Simulation summary

| Formula | Symmetry | Theory | Result |
|---|---|---|---|
| Heusler PrAg2In | - | r2SCAN meta-GGA | dip position in the reflection spectrum 420 nm; R at the reflectance dip 45 % |
| silver nickel fluoride AgNi2F6 | P-1, no. 2 | r2SCAN+U | effective electron mass along a direction 5° from [010] 2.5 mₑ; electron mass in a direction 10° away from the perpendicular to the b–c plane 3.5 mₑ; electron effective mass m_e* at 14° from the (001) normal 13 mₑ |
| silver platinum fluoride AgPtF5 | C2/c, no. 15 | r2SCAN meta-GGA | elastic constant C46 2.2 GPa |
| C5H7NO | P21/c, no. 14 | r2SCAN+rVV10 | average electron effective mass 2.20 mₑ |